Computed values

Task: estimate the DFT (PBE) result for cubic FeSbV.
Answer: lattice parameter a 5.795 Å, crystal density 7.801 g/cm³, nearest-neighbor distance averaged over all atoms 2.509 Å and minimum interatomic distance 2.509 Å
When FeSbV (F-43m) is measured, a = 5.823 Å (MgAgAs type (half-Heusler)).

Q: What does DFT (PBEsol) give for a substitutional carbon impurity at the nitrogen site (next to 2 Nb and 4 Ti) in N5NbTi4 [C2/m, no. 12] (1 in every 15 substituted)?
A: The lattice parameter a is 9.983 Å, the b is 3.002 Å, the unit-cell parameter c is 7.360 Å, the ⟨d⟩ from the doped site to its 6 NNs is 2.110 Å and the relative change in mean atomic volume is 0.419 %.